Calculated properties

ScPb2TaO6 (I4/m), at 6 GPa / PBEsol / average volume per atom: 12.7 Å^3/atom
PbSi4O9 (C2) / SCAN+rVV10 / average volume per atom: 11.0 Å^3/atom
UCaSi4 (I-4m2) / PBEsol / average volume per atom: 18.3 Å^3/atom
Al2In2B3N7 (Imm2) / PBEsol / average volume per atom: 9.4 Å^3/atom